First-principles data

[DFT (PBEsol)] WSSe, neutral Se vacancy (site 3 of 3) in a sheet, 27-atom cell, from the pure elements (remark: doubtful: it includes the strain energy of another functional's geometry): energy of formation = 2.81 eV
[DFT (PBEsol)] SiGe in R-3m, neutral hydrogen at an interstitial site, germanium-rich, 52 atoms/cell (remark: doubtful: it includes the strain energy of another functional's geometry): energy of formation = 1.17 eV
[DFT (LDA)] WMoN2 in P63/mmc, neutral Mo-on-W antisite, 32-atom cell, from the pure elements (remark: doubtful: it includes the strain energy of another functional's geometry): energy of formation = -0.54 eV
[PET-MAD-S 1.6 (machine-learned potential)] strontium diazenide in I4/mmm, neutral nitrogen-site vacancy, nitrogen-rich, 24 atoms/cell (remark: doubtful): energy of formation = 0.88 eV
[DFT (r2SCAN)] SrAu5 in P6/mmm, neutral Sr vacancy, 54-atom cell, Au-rich: energy of formation = 0.30 eV
[DFT (PBE)] CaAu5 in F-43m, neutral O interstitial, 24-atom cell, Ca-rich (remark: doubtful: it includes the strain energy of another functional's geometry): energy of formation = 0.06 eV
[DFT (PBEsol)] Zn4GeSiO8 in I-4, neutral Cu interstitial, 28-atom cell, from the pure elements: energy of formation = 3.45 eV
[DFT (r2SCAN)] half-Heusler LiMgAs, neutral magnesium-on-lithium antisite defect, pure-element reservoirs, 48-atom supercell: energy of formation = 1.65 eV
[SevenNet-0+D3(BJ) (machine-learned potential)] InGa5As6 in P1, neutral Ga vacancy (site 4 of 5), 24-atom cell, from the pure elements: energy of formation = 1.99 eV
[DFT (r2SCAN)] YHf2Zr in Pmm2, neutral hafnium-on-zirconium antisite defect, pure-element reservoirs, 32-atom supercell: energy of formation = 0.04 eV
[optB88-vdW] Ga3AlAs4 in I222, neutral aluminum-on-arsenic antisite defect, +0.5% biaxial (100) strain, 32-atom supercell, elemental reference states (remark: doubtful: it includes the strain energy of another functional's geometry): energy of formation = 2.33 eV
[DFT (PBE)] CdHgZnS3 in P3m1, neutral zinc-site vacancy, pure-element reservoirs, 24-atom supercell: energy of formation = 3.66 eV
[DFT (r2SCAN)] Al6P5As in Pmm2, neutral phosphorus-site vacancy (site 2 of 3), pure-element reservoirs, 24-atom supercell (remark: doubtful: it includes the strain energy of another functional's geometry): energy of formation = 4.79 eV
[DFT (PBEsol)] 4H-Ge in P63/mmc, neutral Ge vacancy (site 1 of 2), 32-atom cell, from the pure elements (remark: doubtful: it includes the strain energy of another functional's geometry): energy of formation = 2.12 eV
[PET-OMat-S (machine-learned potential)] GaAl2Sb3 in P3m1, neutral aluminum-site vacancy (site 2 of 2), pure-element reservoirs, 24-atom supercell: energy of formation = 2.27 eV
[DFT (LDA)] Ga3AlN3P in P3m1, neutral nitrogen-site vacancy (site 3 of 3), pure-element reservoirs, 32-atom supercell (remark: doubtful: it includes the strain energy of another functional's geometry): energy of formation = 3.66 eV
[DFT (r2SCAN)] Pt2Se3Te, neutral Pt-on-Te antisite in a sheet, 24-atom cell, from the pure elements: energy of formation = 1.27 eV
[DFT (PBEsol)] TiSnSe4 in P3m1, neutral Ti interstitial, 24-atom cell, from the pure elements (remark: doubtful: it includes the strain energy of another functional's geometry): energy of formation = -2.11 eV
[SevenNet-0 (machine-learned potential)] MgCd3Zn2O6 in P3m1, neutral oxygen-site vacancy (site 5 of 6), pure-element reservoirs, 36-atom supercell: energy of formation = 2.31 eV
[DFT (PBEsol)] In3GaAsSb3 in Pmm2, neutral indium-on-antimony antisite defect (site 2 of 3), pure-element reservoirs, 32-atom supercell: energy of formation = 1.19 eV
[PBE+D3] In2Al3As2Sb3 in Cm, neutral Al-on-In antisite (next to 1 As and 3 Sb), 30-atom cell, from the pure elements (remark: doubtful: it includes the strain energy of another functional's geometry): energy of formation = -0.26 eV
[DFT (LDA)] Ga3PAs2 in P3m1, neutral phosphorus-site vacancy (site 1 of 2), pure-element reservoirs, 36-atom supercell: energy of formation = 3.28 eV
[DFT (LDA)] tetradymite-type Sb2SeTe2 in R-3m, neutral Sb vacancy, 35-atom cell, from the pure elements: energy of formation = 1.95 eV
[DFT (PBEsol)] magnesite (magnesium carbonate) in R-3c, neutral magnesium-site vacancy, pure-element reservoirs, 40-atom supercell: energy of formation = 9.18 eV